Computed values

When Co1 Ni1 O6 Ti2 in R3 is calculated with PW91 (remark: not the ground state), the calculated widest gap near the Fermi level is 0.423 eV and the calculated gap between filled and empty levels is 0.288 eV.

We ran DFT-PBEsol on Sb replacing Te (site 2 of 2) in Ge4 Se3 Sn2 Te3 in Cm (16.7% Sb) and found that its lattice constant a is 7.095 Å, its lattice constant b is 12.42 Å, its lattice constant c is 7.339 Å, its mean distance from the doped site to its 6 nearest neighbours is 2.926 Å and its change in volume per atom is -1.207 %.

When a 2D sheet of indium monosulfide (InS) in R3m (4 layers) is calculated with PBE+D3(BJ) (remark: doubtful), the electron affinity is 4.89 eV.

We ran DFT-PBE on Fe1 Ni2 Pt1(11-20) surface in P-6m2 (6.6 Å film) and found that its work function is 4.61 eV.

When Hf1 S4 Sn1(110) surface in Imma (7.7 Å film) is calculated with HSE06@PBE, the ionization potential is 6.75 eV.

We ran DFT-PBE on Si replacing P (site 1 of 2) in niobium phosphide (NbP) in Imm2 (under -3% of biaxial strain in the (100) plane, 1 in 18) and found that its lattice constant a is 3.242 Å, its lattice constant b is 3.452 Å, its lattice constant c is 11.09 Å, its mean distance from the doped site to its 6 nearest neighbours is 2.551 Å and its change in volume per atom is 0.295 %.

We ran DFT-r2SCAN on TiCoSi in Pnma (remark: doubtful: it includes the strain energy of another functional's geometry) and found that its formation energy is -0.77 eV per atom.

We ran rSCAN on GST124 (GeSb2Te4) in R-3m (remark: doubtful: the average over energy may be far from the value at the Fermi level itself, and can even change the other way) and found that its density of states within about 0.4 eV of the Fermi level is 0.453 states/eV per atom.

We ran DFT-HSE06 on Hg1 Mg1 S4 Zn2 in P3m1 and found that its calculated widest gap near the Fermi level is 2.094 eV and its calculated gap between filled and empty levels is 2.094 eV.

When Sb replacing Sn in Mo1 S4 Sn1 in P-6m2 (1 in 4) is calculated with DFT (LDA), the substitution energy is 0.86 eV.

When potassium triselenide (K2Se3) in Cmc21 is calculated with r2SCAN+rVV10 (remark: doubtful: it includes the strain energy of another functional's geometry), the formation energy is -0.93 eV per atom.

We ran DFT-r2SCAN on Al substituting for Ga in In3GaBr3 in Pm-3m (1 in 4) and found that its substitution energy is 0.34 eV.

We ran DFT (LDA) on a neutral interstitial Cu atom in Mg1 Sb2 Sn1 in R3m (28-atom cell, from the pure elements) (remark: doubtful: it includes the strain energy of another functional's geometry) and found that its formation energy is 0.30 eV.

We ran DFT-PBEsol on a (010)-oriented surface of zirconium disulfide (ZrS2) in P21/c (6.3 Å film) and found that its surface energy is 1.05 J/m².

When a neutral N vacancy (site 2 of 4) in Ga1 In3 N4 in P3m1 (32-atom cell) is calculated with DFT-PBEsol, the mean outward shift of the defect site's first shell of neighbours is -0.076 Å and the largest shift of a host atom is 0.088 Å.

We ran DFT-PBE on Al8 In3 Pb1 in P-3m1 (remark: doubtful: the cell and its end members may not have kept one structure) and found that its energy of mixing from InAl2 and PbAl2 in the P-3m1 structure is 8.180 meV/atom.

When B3 Ru2(10-10) surface in P63/mmc (7.5 Å film) is calculated with DFT-PBEsol, the surface energy is 2.89 J/m².

When a sheet of 2H-WTe2 in P63/mmc (2 layers) is calculated with DFT (LDA), the hole mass (harmonic mean over directions) is 0.425 m_e.

We ran optB88-vdW on CoPtNi in Imm2 (remark: doubtful: it includes the strain energy of another functional's geometry) and found that its formation energy is -0.04 eV per atom.

We ran PBE0@PBE on a 2D sheet of Bi1 Sb1 Te3 in C2/m (1 layer) and found that its ionization potential is 5.63 eV.

When a neutral Zn vacancy (site 1 of 2) in Cd1 Mg2 O4 Zn1 in Cm (32-atom cell) is calculated with DFT-HSE06, the calculated widest gap near the Fermi level is 2.002 eV, the calculated gap between filled and empty levels is 0.000 eV, the net spin moment of the cell is 2 μB and the largest spin moment on one atom is 0.376 μB.

When lanthanum hexaboride (LaB6) in Pm-3m is calculated with DFT (LDA), the density of states within about 0.4 eV of the Fermi level is 0.121 states/eV per atom.

When Li3NbTeS3 in R3m is calculated with DFT-PBE, the calculated band gap is 2.20 eV.

We ran DFT-PBEsol on Al3 As2 Ga1 N2 in Fmm2 and found that its volume is 15.8 Å³ per atom.